DFT results

We ran r2SCAN on r2SCAN+rVV10 geometries on a surface Mo atom (bonded to O and 10 Mo, and to 2 O of the adsorbate; 1.0 Å below the adsorbate-free surface's top heavy atom) beside reacted 2,2,6,6-tetramethyl-3,5-heptanedione (enol) (split into C11H19O2 (on Mo) and H (on O)) on Mo(110), with half a layer of O in threefold hollows (2×1) (coverage 0.55 per nm²) (remark: other products may be lower) and found that its Bader charge of Mo (ground state) is 0.74 e and its Bader charge of Mo (with the core hole, counting its charge) is 0.29 e.
We ran DFT (r2SCAN) on an extra Mo atom in amorphous GeSe (charge +6, mean over cells' lowest sites) (remark: a learned potential made the glass; an electronic state is unsure) and found that its Bader charge of Mo is 1.08 e and its net spin moment is 0.0 μB.
When the rhenium-selenium pair (Re(Mo)–Se(S)) in 2H-MoS2 (#194) (2H polytype, at the measured lattice, charge +1, atom: Mo with 5 S at 2.40 Å and 1 Se at 2.52 Å, 2.5 Å from the defect) is calculated with DFT (r2SCAN), the Bader charge of Mo (ground state) is 1.22 e and the change in the Bader charge of Mo (from the perfect crystal) is -0.02 e.
We ran r2SCAN on r2SCAN+rVV10 geometries on a Mo atom (bonded to 2 O and 2 Cl, and to 2 O of the surface) of intact adsorbed MoO2Cl2 on adsorbate-free β-Ga2O3(010) (adsorbed at a surface density of 0.73 × 10¹⁴ per cm²) (remark: the surface is metastable, as it has a lower form; at best metastable, as a reacted form is lower; less sure, as electrons probably drifted into a level that the hole pulls down) and found that its Bader charge of Mo (with the core hole, counting its charge) is 2.31 e and its adsorbate's gain of Bader electrons with the core hole (which overstates the charge transfer) is 0.67.
We ran DFT (r2SCAN) on migration of the molybdenum interstitial in IrSi (#62) (b is the shortest and c the longest lattice vector) and found that its Bader charge of Mo (at the transition state) is 0.76 e, its magnetic moment of Mo (at the transition state) is 0.11 μB, its relaxation volume (at the transition state) is 21.3 Å³, its shortest Mo-Si distance (at the transition state) is 2.38 Å and its shortest Mo-Ir distance (at the transition state) is 2.47 Å.
We ran DFT (r2SCAN) on one Mo atom dissolved in the fluorosilicate dielectric (SiOF) with 7% F (q = 0 e, averaged over the simulation cells) (remark: the glass is a bond-switching model) and found that its Bader charge of Mo (at the transition state of migration) is 0.58 e and its strain energy of the glass (at the transition state of migration) is 2.17 eV.
We ran DFT (r2SCAN) on an added Mo atom in a-MgAl2O4 (charge state 0, averaged over the lowest-energy site in each cell) (remark: a learned potential made the glass) and found that its Bader charge of Mo is 0.08 e and its net spin moment is 2 μB.
We ran r2SCAN on r2SCAN+rVV10 geometries on a Mo atom (bonded to 2 O and 2 Cl, and to Cu of the surface) of intact adsorbed MoO2Cl2 on clean Cu(100) surface (adsorbed at a surface density of 0.99 × 10¹⁴ per cm²) (remark: at best metastable, as a reacted form is lower) and found that its Bader charge of Mo (ground state) is 1.95 e, its Bader charge of Mo (with the core hole, counting its charge) is 1.52 e and its adsorbate's gain of Bader electrons with the core hole (which overstates the charge transfer) is 1.16.